crystal & symmetry & system & method & remark & ω_max(Γ) [1/cm] \\
\hline
AlN₂Sc & P4̄m2, #115 & (100) in-plane biaxial strain of -0.75% & DFT (PBEsol) & without LO-TO splitting & 659 \\
HgPb₂Te₃ & P3̄m1, #164 & - & WC & without LO-TO splitting & 118 \\